## gas-phase dissociation ScH(NHMe)2 → ScH(NHMe) + NHMe
PBE0-D3(BJ)//ωB97X-D3(BJ) results
remark: not checked against measurements
bond dissociation energy (BDE) at 0 K: 3.95 eV

## gas-phase dissociation BCl(OMe) → BCl + OCH3
B2GP-PLYP-D3(BJ)//ωB97X-D3(BJ) results
remark: not checked against measurements
bond dissociation energy (BDE) at 0 K: 4.25 eV

## gas-phase dissociation BH3(NHMe2) → BH3 + HNMe2
ωB97M-V//ωB97X-D3(BJ) results
remark: not checked against measurements
bond dissociation energy (BDE) at 0 K: 1.49 eV

## gas-phase dissociation AsCl2(NHtBu) → AsCl2 + NHtBu
B2GP-PLYP-D3(BJ)//ωB97X-D3(BJ) results
remark: not checked against measurements
bond dissociation energy (BDE) at 0 K: 2.85 eV

## gas-phase dissociation Mo(CO)(PMe3) → Mo(CO) + PMe3
ωB97M-V//ωB97X-D3(BJ) results
remark: not checked against measurements
bond dissociation energy (BDE) at 0 K: 1.51 eV

## SiH₃O → SiH₃ + O (gas phase), parent molecule: siloxy radical
ωB97M-V//ωB97X-D3(BJ) results
remark: not checked against measurements
bond dissociation energy (BDE) at 0 K: 4.66 eV

## gas-phase dissociation SiCl2(NMe3) → SiCl(NMe3) + Cl
B2GP-PLYP-D3(BJ)//ωB97X-D3(BJ) results
remark: not checked against measurements
bond dissociation energy (BDE) at 0 K: 4.40 eV

## gas-phase dissociation Ta(NtBu)F → TaF + NtBu
B2GP-PLYP-D3(BJ)//ωB97X-D3(BJ) results
remark: not checked against measurements; spin-contaminated
bond dissociation energy (BDE) at 0 K: 6.23 eV

## the gas-phase dissociation Zn(GeH3)Cl → ZnCl + GeH3
CCSD(T)//ωB97X-D3(BJ) results
remark: not checked against measurements
bond dissociation energy (BDE) at 0 K: 3.05 eV

## the gas-phase dissociation tBuBr → CH3CBrCH3 + CH3, parent molecule: tert-butyl bromide
CCSD(T)//ωB97X-D3(BJ) results
remark: not checked against measurements
bond dissociation energy (BDE) at 0 K: 3.75 eV

## vapor-phase Ru(OH)₂ splitting into neutral Ru(OH) and OH fragments
CCSD(T)//ωB97X-D3(BJ) results
remark: not checked against measurements
bond dissociation energy (BDE) at 0 K: 4.14 eV

## gas-phase dissociation Si(nPr)(OMe)2 → Si(nPr)(OMe) + OCH3
CCSD(T)//ωB97X-D3(BJ) results
remark: not checked against measurements
bond dissociation energy (BDE) at 0 K: 3.38 eV

## gas-phase dissociation WO2Me2 → W(O)Me2 + O
PBE0-D3(BJ)//ωB97X-D3(BJ) results
remark: not checked against measurements; a ground state's spin is unsure
bond dissociation energy (BDE) at 0 K: 7.53 eV

## gas-phase dissociation Pd(allyl)(NH2) → Pd(allyl) + NH2
B2GP-PLYP-D3(BJ)//ωB97X-D3(BJ) results
remark: not checked against measurements
bond dissociation energy (BDE) at 0 K: 3.04 eV

## reaction Rh(N₂)(g) → Rh(g) + N₂(g)
PBE0-D3(BJ)//ωB97X-D3(BJ) results
remark: not checked against measurements; a ground state's spin is unsure; an atom's spin-orbit lowering may be too small
bond dissociation energy (BDE) at 0 K: 0.88 eV

## vapor-phase Fe(C₄H₆)(CO) splitting into neutral Fe(C₄H₆) and CO fragments, ligand: butadiene
PBE0-D3(BJ)//ωB97X-D3(BJ) results
remark: not checked against measurements
bond dissociation energy (BDE) at 0 K: 1.65 eV

## gas-phase dissociation SbMe2(iPr) → SbMe(iPr) + CH3
B2GP-PLYP-D3(BJ)//ωB97X-D3(BJ) results
remark: not checked against measurements
bond dissociation energy (BDE) at 0 K: 2.47 eV

## gas-phase dissociation Ti(MeCp)I3 → Ti(MeCp)I2 + I
r2SCAN-D4//ωB97X-D3(BJ) results
remark: not checked against measurements
bond dissociation energy (BDE) at 0 K: 2.44 eV

## AuCl(N₂) → Au(N₂) + Cl (gas phase)
B2GP-PLYP-D3(BJ)//ωB97X-D3(BJ) results
remark: not checked against measurements; a ligand is only loosely held, with no true bond
bond dissociation energy (BDE) at 0 K: 4.08 eV

## vapor-phase P(CF₃)₂ splitting into neutral P(CF₃) and CF₃ fragments
ωB97M-V//ωB97X-D3(BJ) results
remark: not checked against measurements
bond dissociation energy (BDE) at 0 K: 2.88 eV

## the gas-phase dissociation MoF(OH) → MoF + OH
CCSD(T)//ωB97X-D3(BJ) results
remark: not checked against measurements
bond dissociation energy (BDE) at 0 K: 4.23 eV

## gas-phase diatomic SCl dissociating to S + Cl
PBE0-D3(BJ)//ωB97X-D3(BJ) results
remark: not checked against measurements
bond dissociation energy (BDE) at 0 K: 3.04 eV

## ZrF₂(NH₂) → ZrF(NH₂) + F (gas phase)
PBE0-D3(BJ)//ωB97X-D3(BJ) results
remark: not checked against measurements; a ground state's spin is unsure
bond dissociation energy (BDE) at 0 K: 6.87 eV

## MoO₂F → MoOF + O (gas phase)
ωB97M-V//ωB97X-D3(BJ) results
remark: not checked against measurements
bond dissociation energy (BDE) at 0 K: 6.09 eV